1. adsorbed SiH3N(CH3)2 on iPr-dad-precovered (0.6 nm⁻²) Co/Si-terminated CoSi(100), 1.56 nm² cell, iPr-dad: 1,4-diisopropyl-1,4-diazabutadiene: rev-vdW-DF2 (remark: it may split as it lands) shortest bond from adsorbate N to surface Si 1.99 Å, shortest bond from adsorbate Si to surface Co 2.21 Å, shortest bond from adsorbate Si to surface Si 2.74 Å, shortest bond from adsorbate H to surface Co 1.52 Å, C-N bond length within the adsorbate 1.48 Å, N-Si bond length within the adsorbate 1.89 Å
2. bixbyite Y2O3(111) fluorinated with 3.1 bridging F per nm², recoil ejection of O from the surface, single recoil event of 12.23 eV, O knocked outward at 0° to the surface normal, starting 1.78 Å below the highest atom, 4 O-Y bonds to the substrate, 1.94 nm² supercell at 0 K: r2SCAN molecular dynamics rise of the O (at 4.48 fs) 0.54 Å, rise of the O (at 9.16 fs) 1.08 Å, rise of the O (at 13.35 fs) 1.52 Å, rise of the O (at 19 fs) 2.05 Å, rise of the O (at 25.59 fs) 2.58 Å, rise of the O (at 31.81 fs) 3.01 Å